Computed values

- trigonal yttrium oxide fluoride: r2SCAN density 5.23 g/cm³, energy above competing phases -27 meV/atom, cohesive energy 6.81 eV/atom; vs experiment: density = 5.23 g/cm³ (rhombohedral, powder, X-ray density, X-ray diffraction)
- rhombohedral LaHf2NbN4 (space group R-3m, no. 166): r2SCAN density 10.56 g/cm³, energy above competing phases 67 meV/atom, cohesive energy 6.93 eV/atom, states at Fermi level 0.33 per eV per atom
- orthorhombic Sr3AsN (space group Pnma, no. 62): r2SCAN density 4.43 g/cm³, energy above competing phases -86 meV/atom, cohesive energy 3.71 eV/atom
- Na5Ca7Co4N12 (space group Pm): r2SCAN density 3.04 g/cm³, energy above competing phases 57 meV/atom, cohesive energy 3.94 eV/atom
- InGeI3 (space group Pnma): r2SCAN+rVV10 density 5.26 g/cm³, energy above competing phases 107 meV/atom, cohesive energy 2.60 eV/atom
- tetragonal Mg8Cd7Zn16SnTe32 (space group P-42m, no. 111): HSEsol density 5.23 g/cm³
- monoclinic InSbSe (space group Pm, no. 6): r2SCAN+rVV10 density 5.23 g/cm³, energy above competing phases 29 meV/atom, cohesive energy 3.12 eV/atom
- tetragonal BiGaO3 (space group I4/m, no. 87): r2SCAN density 7.70 g/cm³, energy above competing phases 35 meV/atom, cohesive energy 4.39 eV/atom
- rhombohedral Cu3Ta4O12 (space group R32, no. 155): r2SCAN density 8.41 g/cm³, energy above competing phases 65 meV/atom, cohesive energy 6.46 eV/atom, states at Fermi level 0.34 per eV per atom
- BaLa2AlO4N (space group I4/mcm): r2SCAN+rVV10 density 6.32 g/cm³, energy above competing phases 83 meV/atom, cohesive energy 6.40 eV/atom
- cubic SnMoO4 (space group P213, no. 198): r2SCAN density 4.71 g/cm³, energy above competing phases 98 meV/atom, cohesive energy 5.27 eV/atom
- Ti3Cu2CdGa6 (space group P4/mmm): vdW-DF-cx density 7.43 g/cm³, energy above competing phases 32 meV/atom, states at Fermi level 0.40 per eV per atom
- orthorhombic BiSbO3 (space group Pnma, no. 62): r2SCAN+rVV10 density 7.37 g/cm³, cohesive energy 4.18 eV/atom
- tetragonal K2CeY2Zr2O10 (space group I4/mmm, no. 139): r2SCAN density 4.84 g/cm³, energy above competing phases 28 meV/atom, cohesive energy 6.56 eV/atom
- trigonal lanthanum oxyselenide (La2O2Se) (space group P-3m1, no. 164): r2SCAN density 6.20 g/cm³, energy above competing phases -116 meV/atom, cohesive energy 6.61 eV/atom
- monoclinic Ge3Se4S (space group C2/m, no. 12): r2SCAN+rVV10 density 4.41 g/cm³, energy above competing phases 129 meV/atom, cohesive energy 3.42 eV/atom, states at Fermi level 0.27 per eV per atom
- orthorhombic Hg4CdTe5 (space group Ima2, no. 46): r2SCAN+rVV10 density 6.58 g/cm³, energy above competing phases 68 meV/atom, cohesive energy 1.85 eV/atom
- rhombohedral KPa2ScP4 (space group R-3m, no. 166): r2SCAN density 5.83 g/cm³, cohesive energy 5.18 eV/atom, states at Fermi level 0.537 per eV per atom
- triclinic Ca7Y5Os4O24 (space group P1, no. 1): r2SCANh density 6.09 g/cm³
- rhombohedral Sc13NbGe7Se7 (space group R3, no. 146): HSE06 density 5.01 g/cm³, energy above competing phases 66 meV/atom
- TiTa2CO2 (space group Pm): r2SCAN density 11.14 g/cm³, cohesive energy 7.38 eV/atom, states at Fermi level 0.108 per eV per atom
- cubic Li2MgCl4 (space group Fd-3m, no. 227): r2SCAN+rVV10 density 2.12 g/cm³, energy above competing phases 40 meV/atom, cohesive energy 3.60 eV/atom
- orthorhombic V4C3 (space group Cmmm, no. 65): r2SCAN density 5.76 g/cm³, energy above competing phases 62 meV/atom, cohesive energy 6.50 eV/atom, states at Fermi level 0.61 per eV per atom
- monoclinic Ba35GdGe16O4 (space group Pm, no. 6): r2SCAN density 5.11 g/cm³, energy above competing phases 52 meV/atom, cohesive energy 3.57 eV/atom, states at Fermi level 0.00 per eV per atom
- monoclinic CaAg7BeAl7Te16 (space group P2, no. 3): HSEsol density 5.25 g/cm³
- orthorhombic La2SiO4Se (space group Pbcm, no. 57): r2SCAN+rVV10 density 5.81 g/cm³, energy above competing phases -31 meV/atom, cohesive energy 6.81 eV/atom; vs experiment: density = 5.813 g/cm³ (orthorhombic, single crystal, 111 K, calculated from X-ray cell)
- Ba4Ni4SiO3(PO4)(P2O7)3 (space group P1): r2SCAN+U density 4.27 g/cm³, energy above competing phases 47 meV/atom
- rhombohedral AlCr3O6 (space group R-3, no. 148): r2SCAN density 4.81 g/cm³, cohesive energy 5.64 eV/atom
- cubic Ti3O3N (space group Pm-3m, no. 221): r2SCAN+rVV10 density 4.94 g/cm³, cohesive energy 6.90 eV/atom, states at Fermi level 0.324 per eV per atom
- Al4O2(BO4)(BO3) (space group Cmc21): r2SCAN density 3.05 g/cm³, energy above competing phases 56 meV/atom, cohesive energy 6.52 eV/atom
- MoIr5Pt2 (space group R-3m): r2SCAN density 20.60 g/cm³, energy above competing phases 29 meV/atom, cohesive energy 6.74 eV/atom, states at Fermi level 0.90 per eV per atom
- Li8NiMn3O12 (space group P2): r2SCAN+rVV10 density 4.06 g/cm³, energy above competing phases 2 meV/atom, cohesive energy 4.75 eV/atom